DFT results

When magnesium diffusion via vacancies in tantalum hemicarbide (Ta<sub>2</sub>C) [#164] (on Ta's site, paired with a vacancy of Ta) is calculated with r²SCAN, the μ(Mg) at the transition state is 0 μ_B, the defect relaxation volume in the saddle-point configuration is -2.6 Å³, the minimum Mg-C distance at the transition state is 2.20 Å and the minimum Mg-Ta distance at the transition state is 2.82 Å.